compound	space group	case	theory	remark	result
Lu2OSeF2	R-3m, No. 166	-	RS-DDH+SOC	-	calculated Eg^dir 4.132 eV
tungsten molybdenum nitride (WMo3N4)	Cmm2, No. 35	-	PBEsol	-	V/N 10 Å3/atom
LaGdLu2Co4Si4	Imm2	-	PBEsol	-	mass per unit volume 8.102 g cm⁻³; average nearest-neighbor distance 2.493 Å; length of lattice vector a 5.473 Å; cell length b 5.479 Å; c-axis length 13.59 Å; average distance from La to its 18 nearest neighbors 3.374 Å
indium aluminum nitride (InAl2N3)	P3m1, No. 156	-	LDA	-	calculated band gap 1.2 eV
BaCaSiS4	P21/m, No. 11	-	PET-MAD-S 1.6 (machine-learned potential)	-	V/N 25 Å3/atom
WTaCu2	P-6m2	-	r2SCAN+SOC	-	V/N 15 Å3/atom
Ba2IrCu	R3m	-1.5% biaxial strain in the (0001) plane	r2SCAN	-	strain perpendicular to the (0001) plane 0.507 %
Al3N2P	I-4m2, No. 119	-	r2SCAN	without LO-TO splitting	highest-frequency Γ mode without LO–TO splitting 676 cm^-1
YSc3Al4Sn4 intermetallic	Cm, No. 8	-	SevenNet-0 (machine-learned potential)	-	formation energy -0.5 eV/atom
Cd2Zn4TeSSe4	P1, No. 1	-	PET-OMAD-S (machine-learned potential)	-	V/N 24 Å3/atom
barium gallium tantalum oxide (BaGaTaO5)	C2/c, No. 15	-	MACE-MPA-0 (machine-learned potential)	-	polycrystalline shear modulus in the Voigt-Reuss-Hill approximation 43.92 GPa; polycrystalline Young's modulus (Hill) 117.1 GPa; Poisson's ratio from the Hill-averaged bulk and shear moduli 0.333; vL (polycrystal) 5.206 km/s; isotropic aggregate VS 2.606 km/s; ΘD (elastic) 352.7 K
hexagonal CoNiP	P-62m	-	SevenNet-0 (machine-learned potential)	-	V/N 11 Å3/atom